Calculated properties

r²SCAN+rVV10 gives Si2Cl6 adsorbed on amorphous SiO2 with 4.1 OH per nm² (coverage 0.69 per nm², intact) (remark: one small patch, and a learned potential made the glass; the surface is metastable, as it has a lower form) a closest H···Cl hydrogen-bonding contact, surface O-H as donor of 2.33 Å, a largest-magnitude change in Si-Cl bond length on adsorption (signed) of 0.035 Å and a maximum change in Si–Si bond length upon adsorption of 0.005 Å. r²SCAN+rVV10 gives HBr adsorbed on a β-Si3N4(0001) surface terminated with 6.0 OH nm⁻² and 6.0 NH nm⁻² (coverage 0.67 per nm², intact) (remark: the surface is metastable, as it has a lower form) a closest H···O hydrogen-bonding contact, adsorbate Br-H as donor of 1.67 Å and a largest-magnitude change in Br-H bond length on adsorption (signed) of 0.052 Å. r²SCAN+rVV10 predicts that acetic acid adsorbed on Si(100)-(2×1), with one OH and one H on each dimer, and every OH on the same side of the row (coverage 0.85 per nm², intact) (remark: at best metastable, as a reacted form is lower in r2SCAN+rVV10) has a d_min(H···O) of O-H···O hydrogen bonds, adsorbate H to acceptor of 1.65 Å, a largest-magnitude change in C-O bond length on adsorption (signed) of -0.038 Å, a largest-magnitude change in O-H bond length on adsorption (signed) of 0.030 Å and a largest-magnitude change in C-H bond length on adsorption (signed) of -0.004 Å.